Simulation summary

Compound & Space group & Case & Theory & Remark & Result \\
\hline
Zr-Al compound ZrAl & Cmcm, #63 & pair made of an aluminum vacancy and carbon at an interstitial site (V$_{\mathrm{Al}}$–C$_{\mathrm{i}}$), in a hole beside the vacant site & PBEsol + defect scattering theory & not checked against measurements & residual resistivity in the dilute limit (averaged over directions) 38.0 μΩ cm per at.% \\
ZrSi2 & Cmcm & Cl on Si's site near Si on Zr's site & LAK + defect scattering theory & not checked against measurements; less reliable, as a host atom has left its site; another form has nearly the same energy & residual resistivity in the dilute limit (averaged over directions) 113 μΩ cm per at.% \\
Au-Al compound AuAl & P2$_{1}$/m, #11 & pair made of an aluminum vacancy and oxygen at an interstitial site (V$_{\mathrm{Al}}$–O$_{\mathrm{i}}$), vacant Al 2e position, closest neighbor Au 2.59 Å away, monoclinic angle β = 92° & RPBE + defect scattering theory & not checked against measurements; only metastable, as the same atoms are lower as a pair & residual resistivity in the dilute limit (averaged over directions) 27.4 μΩ cm per at.% \\
Al3Lu & Pm-3m & added Cl atom, having taken the site of one Al, which it pushed off & PBEsol + defect scattering theory & not checked against measurements; a host atom left its site as it relaxed & residual resistivity in the dilute limit 31.2 μΩ cm per at.% \\